First-principles data

Crystal & Symmetry & Theory & Result \\
\hline
Mg2HF3 & Amm2 & HSE06 & calculated band gap 7.29 eV \\
Bi2Au3Sb2 & C2/m & r2SCAN+rVV10 & interband ε2 (3 eV) 12; interband ε2 (5 eV) 5.2 \\